DFT results

Compound, Symmetry, Theory, Energy of formation [eV per atom]
TlBaPbBiAsF5, Pmn21, rev-vdW-DF2, -2.28
ZnBe3Se4, P-4m2, hybrid DFT (HSE06), -0.90
orthorhombic CaO3V, "Pnma, no. 62", r²SCAN+U, -2.95
cubic Hf3N4Nb, "Pm-3m, no. 221", DFT (r2SCAN), -1.72
rhombohedral AlBe2NbO6, "R-3, no. 148", DFT (r2SCAN), -2.91
orthorhombic SSeSn2, "Pmc21, no. 26", r²SCAN+rVV10, -0.49
orthorhombic Cd4SSe3, "Pmn21, no. 31", DFT (r2SCAN), -0.77
TlAgBi2SnS5, R3m, DFT (r2SCAN), -0.40
Cd7In6Si4As16, I-43m, r²SCAN+rVV10, -0.15
LiCu3Ti2O6, C2/m, r²SCAN+U, -2.19
tetragonal Hf15Li4MgN20, "P4/m, no. 83", DFT (r2SCAN), -1.81
rhombohedral AsGeInSn, "R3m, no. 160", r²SCAN+rVV10, -0.14
orthorhombic Mo2O8WZn2, "Cmc21, no. 36", hybrid DFT (HSE06), -1.85
Sr2Pb, P63/mmc, hybrid DFT (HSE06), -0.61
orthorhombic O8Sr3Ti3, "Pmma, no. 51", DFT (r2SCAN), -3.28
tetragonal Ge3K4Pb, "I-4, no. 82", DFT (r2SCAN), -0.29
tetragonal AgCu3, "P4/nmm, no. 129", DFT (r2SCAN), 0.06
orthorhombic B2IrW2, "Immm, no. 71", DFT (r2SCAN), -0.32
orthorhombic Ir2Ni, "Pnma, no. 62", hybrid DFT (HSE06), 0.07
tetragonal Ag4Al8CaSi, "P4mm, no. 99", DFT (r2SCAN), -0.13
rhombohedral MgNiO2, "R-3m, no. 166", DFT (r2SCAN), -2.06
cubic Be3FeO4, "P-43m, no. 215", r²SCAN+U, -2.44
tetragonal GeHgS4Zn, "I-4, no. 82", r²SCAN+rVV10, -0.49
triclinic BrFO2Sb2, "P-1, no. 2", r²SCAN+rVV10, -1.51